harmonic transition-state theory on rev-vdW-DF2 predicts that the surface reaction AlH(CH₃)₂Cl* + Cu* → AlH(CH₃)Cl* + Cu(CH₃)* on the Al-terminated (001) surface of θ-CuAl₂ (remark: this method missed its lab check on barriers; further bonds break past the saddle) has a base-10 logarithm of the per-site reverse rate constant in s⁻¹ at 300 °C and unit coverages of 4.1.

harmonic transition-state theory on optB88-vdW//rev-vdW-DF2 gives the elementary step Al(C₂H₅)₃* + TiBr₄* → Al(C₂H₅)₃Br* + TiBr₃* on Al-terminated Al₃Ti(110) (remark: the same calculation in rev-vdW-DF2 missed its lab check on barriers; the program warned about an electronic state; the saddle is only one stage's, and another may be higher; DFT didn't follow the whole path; a reactant or product has no intact minimum) a base-10 logarithm of the per-site reverse rate constant in s⁻¹ at 300 °C and unit coverages of 10.7.

harmonic transition-state theory on rev-vdW-DF2 gives Cl atom transfer from adsorbed Ti(CH₃)Cl₂ to the Si-terminated C54-TiSi₂(111) surface, leaving Ti(CH₃)Cl* (remark: this method missed its lab check on barriers) a base-10 logarithm of the per-site reverse rate constant in s⁻¹ at 300 °C and unit coverages of 10.7.

harmonic transition-state theory on optB88-vdW//rev-vdW-DF2 predicts that the reaction Ti(CH3CH(CH3)OH)(CH3CH(CH3)O)(NH)* → Ti(CH3CH(CH3)O)(NH)* + CH3CH(CH3)OH* on N/Ti-terminated TiN(100) (remark: the same calculation in rev-vdW-DF2 missed its lab check on barriers; a lower minimum than the products' lies just after the saddle) has a base-10 logarithm of the per-site reverse rate constant in s⁻¹ at 300 °C and unit coverages of 11.8.

harmonic transition-state theory on optB88-vdW//rev-vdW-DF2 predicts that MoO₂F* → MoO₂* + F* on Mo(110) precovered with 16.9 Si/nm² (lateral cell area: 1.12 nm²) (remark: the same calculation in rev-vdW-DF2 missed its lab check on clean surfaces' barriers; the barrier may be too high, as the path starts above the reactants' lowest state) has a base-10 logarithm of the per-site reverse rate constant in s⁻¹ at 300 °C and unit coverages of 2.5.

harmonic transition-state theory on rev-vdW-DF2 predicts that the reaction MoO(HCl)(NH)Cl2* → MoO(NH)Cl2* + HCl* on Mo/N-terminated β-Mo2N(001) (remark: this method missed its lab check on barriers; a lower minimum than the products' lies just after the saddle; only an estimate, as no saddle converged) has a base-10 logarithm of the per-site reverse rate constant in s⁻¹ at 300 °C and unit coverages of 9.8.

harmonic transition-state theory on RPBE//rev-vdW-DF2 gives NH₃* + O* → NH₂* + OH* on the Si-terminated IrSi(011) surface (b < a < c) (remark: the saddle is mainly another motion than the bond's breaking) a base-10 logarithm of the per-site reverse rate constant in s⁻¹ at 300 °C and unit coverages of 1.6.

harmonic transition-state theory on optB88-vdW//rev-vdW-DF2 gives the splitting of surface-bound Ta(NH₂)Br₄ into surface-bound TaBr₄ and NH₂ on the nitrogen-terminated (10-11) face of the epsilon phase of TaN (remark: the same calculation in rev-vdW-DF2 missed its lab check on barriers; only an estimate, as no saddle converged; a reactant or product has no intact minimum) a base-10 logarithm of the per-site reverse rate constant in s⁻¹ at 300 °C and unit coverages of -2.8.

harmonic transition-state theory on r2SCAN+rVV10//rev-vdW-DF2 gives the surface reaction CH₃CHC* → CH₂CHC* + H* on the Si-terminated PtSi(011) surface (axes b < a < c) (remark: the same calculation in rev-vdW-DF2 missed its lab check on barriers) a base-10 logarithm of the per-site reverse rate constant in s⁻¹ at 300 °C and unit coverages of -0.5.

harmonic transition-state theory on rev-vdW-DF2 predicts that the reaction CCHCHCHC* → CHCHC* + CHC* on Si-terminated NiSi2(111) (remark: this method missed its lab check on barriers; the surface itself rearranges; a lower minimum than the products' lies just after the saddle) has a base-10 logarithm of the per-site reverse rate constant in s⁻¹ at 300 °C and unit coverages of 5.8.

harmonic transition-state theory on optB88-vdW//rev-vdW-DF2 predicts that the reaction SiHI3* → SiHI2* + I* on Si-terminated MnP-type RhSi(011) (axes b < a < c) (remark: the same calculation in rev-vdW-DF2 missed its lab check on barriers; no saddle was found on the path) has a base-10 logarithm of the per-site reverse rate constant in s⁻¹ at 300 °C and unit coverages of -1.0 and a log10 of the reaction probability per gas-surface collision at 300 °C of 0.0.

harmonic transition-state theory on optB88-vdW//rev-vdW-DF2 predicts that the elementary step AlFI* + * → AlI* + F* on Al₃Ta(110) with Al termination (remark: the same calculation in rev-vdW-DF2 missed its lab check on barriers; the surface itself rearranges) has a base-10 logarithm of the per-site reverse rate constant in s⁻¹ at 300 °C and unit coverages of 12.0.

harmonic transition-state theory on RPBE//rev-vdW-DF2 gives the reaction Rh(cod)(Cp)* → Rh(Cp)* + cod* on Rh(111) (cod: 1,5-cyclooctadiene) (remark: DFT didn't follow the whole path) a base-10 logarithm of the per-site reverse rate constant in s⁻¹ at 300 °C and unit coverages of -7.9 and a log10 of the reaction probability per gas-surface collision at 300 °C of -22.8.

harmonic transition-state theory on r2SCAN+rVV10//rev-vdW-DF2 predicts that the dissociation step SiBr₃CH₃(a) → SiBr₃(a) + CH₃(a) on the Si-terminated (10-11) slab of hexagonal MoSi₂ (remark: the same calculation in rev-vdW-DF2 missed its lab check on barriers; the surface itself rearranges) has a base-10 logarithm of the per-site reverse rate constant in s⁻¹ at 300 °C and unit coverages of -8.4.

harmonic transition-state theory on r2SCAN+rVV10//rev-vdW-DF2 gives the conversion of adsorbed RhCl(PF₃)₂ and adsorbed AlI₂ into adsorbed Rh(PF₃)₂ and adsorbed AlClI₂ on Al/Rh-terminated RhAl(110) (remark: the same calculation in rev-vdW-DF2 missed its lab check on barriers; a pose with a barely broken bond is lower; only an estimate, as no saddle converged) a base-10 logarithm of the per-site reverse rate constant in s⁻¹ at 300 °C and unit coverages of 5.5.

harmonic transition-state theory on optB88-vdW//rev-vdW-DF2 predicts that the elementary step CCN* → CN* + C* on CoSi(100) with mixed Co/Si termination (remark: the same calculation in rev-vdW-DF2 missed its lab check on barriers; the surface itself rearranges) has a base-10 logarithm of the per-site reverse rate constant in s⁻¹ at 300 °C and unit coverages of 4.4.